| formula | symmetry | system | theory | remark | theoretical bandgap [eV] |
|---|---|---|---|---|---|
| Sr2Cr2OTe2F2 | I4/mmm, no. 139 | at 12 GPa | PBEsol+SOC | - | 0.0 |
| SnGe5C2 | R3m, no. 160 | - | optB88-vdW | - | 0.0 |
| Ga3Al2P2Sb3 | R3m, no. 160 | +2.25% shear strain between [11-20] and [1-100] | LDA | doubtful: the gap is so narrow that the bands may be crossed or inverted | 0.0 |
| NaBO2 | I-42d | on the lattice of AgBO2 | HSE06 | - | 7.3 |
| Rb2Li2TeSe | Imma | +2% uniaxial strain along [001], other dimensions held | r2SCAN | - | 2.7 |
| Zn4SSe3 | P3m1 | - | HSE06 | - | 2.6 |
| In2MnZnF6 | Fm-3m | - | DSH | - | 4.6 |
| BaAgZn2Ga | Imm2, no. 44 | at 1 GPa | HSE06 | - | 0.0 |